Crystal & Space group & System & Functional & Result \\
\hline
Ca2Pd6As3 & P-62m & - & Meep, on r²SCAN & WGP ER (λ = 365 nm) 19.5 dB; pass-axis transmittance of the wire grid at 365 nm 63 % \\
Y3Ir3Al & Cmcm & - & Meep, on r²SCAN & WGP ER (λ = 365 nm) 29.0 dB; pass-axis transmittance of the wire grid at 365 nm 65 % \\
Sc4SbTe3 & P6_3/mmc & - & Meep, on r²SCAN+rVV10 & WGP ER (λ = 365 nm) 20.6 dB; pass-axis transmittance of the wire grid at 365 nm 68 % \\
Rb2Mg5Ga3 & I4/mmm & - & Meep, on r²SCAN & WGP ER (λ = 365 nm) 26.6 dB; pass-axis transmittance of the wire grid at 365 nm 73 % \\
Pd4Au3 & Immm & gap: HSE06, wavelength: 365, period: 100, width: 30, height: 150 & Meep, on PBEsol & WGP ER (λ = 365 nm) 22.7 dB; pass-axis transmittance of the wire grid at 365 nm 66 % \\
Ca2Ru3Ir2B4 & Fmmm & - & Meep, on r²SCAN & WGP ER (λ = 365 nm) 24.8 dB; pass-axis transmittance of the wire grid at 365 nm 66 % \\
Ti6Sn2Si & P-62m & - & Meep, on r²SCAN & WGP ER (λ = 365 nm) 26.0 dB; pass-axis transmittance of the wire grid at 365 nm 66 % \\
HfAu & P4/nmm & gap: HSE06, wavelength: 365, period: 100, width: 30, height: 150 & Meep, on PBEsol & WGP ER (λ = 365 nm) 30.1 dB; pass-axis transmittance of the wire grid at 365 nm 67 % \\
Hf2Hg & I4/mmm & - & Meep, on r²SCAN & WGP ER (λ = 365 nm) 32.9 dB; pass-axis transmittance of the wire grid at 365 nm 66 % \\
BaNiS2 & P4/nmm & gap: HSE06, wavelength: 365, period: 100, width: 30, height: 150 & Meep, on r²SCAN & WGP ER (λ = 365 nm) 10.4 dB; pass-axis transmittance of the wire grid at 365 nm 74 % \\
V3(P2O7)2 & P21/c & - & Meep, on r²SCAN+U & WGP ER (λ = 365 nm) 1.7 dB; pass-axis transmittance of the wire grid at 365 nm 88 % \\
Mn5Ge & Cmmm & - & Meep, on r²SCAN & WGP ER (λ = 365 nm) 28.5 dB; pass-axis transmittance of the wire grid at 365 nm 65 % \\
Y5SnSe4 & I4/m & - & Meep, on r²SCAN & WGP ER (λ = 365 nm) 14.6 dB; pass-axis transmittance of the wire grid at 365 nm 65 % \\
HgIn4Te3 & I4/mcm & - & Meep, on r²SCAN+rVV10 & WGP ER (λ = 365 nm) 30.7 dB; pass-axis transmittance of the wire grid at 365 nm 71 % \\
Pr5As4S & I4/m & - & Meep, on r²SCAN & WGP ER (λ = 365 nm) 22.3 dB; pass-axis transmittance of the wire grid at 365 nm 68 % \\
Y4SbTe3 & Pm-3m & - & Meep, on r²SCAN+rVV10 & WGP ER (λ = 365 nm) 14.8 dB; pass-axis transmittance of the wire grid at 365 nm 71 % \\
SrN2 & I4/mmm & - & Meep, on r²SCAN+rVV10 & WGP ER (λ = 365 nm) -1.1 dB; pass-axis transmittance of the wire grid at 365 nm 33 % \\
LuIn2Sn & P4/mmm & - & Meep, on r²SCAN & WGP ER (λ = 365 nm) 26.6 dB; pass-axis transmittance of the wire grid at 365 nm 70 % \\
Sr3Bi2V3O14 & P-1 & - & Meep, on r²SCAN & WGP ER (λ = 365 nm) 1.1 dB; pass-axis transmittance of the wire grid at 365 nm 94 % \\
Tm2CO & C2/c & - & Meep, on r²SCAN & WGP ER (λ = 365 nm) 12.1 dB; pass-axis transmittance of the wire grid at 365 nm 71 % \\
Y4BiTe7 & P-4m2 & - & Meep, on r²SCAN+rVV10 & WGP ER (λ = 365 nm) 31.8 dB; pass-axis transmittance of the wire grid at 365 nm 64 % \\
GdCuSi2 & Cmcm & - & Meep, on r²SCAN & WGP ER (λ = 365 nm) 30.3 dB \\
Hg3Pb4 & I4/mmm & - & Meep, on r²SCAN & WGP ER (λ = 365 nm) 24.3 dB; pass-axis transmittance of the wire grid at 365 nm 75 % \\
Pd2GaTe & Pmmn & - & Meep, on r²SCAN+rVV10 & WGP ER (λ = 365 nm) 23.6 dB; pass-axis transmittance of the wire grid at 365 nm 65 % \\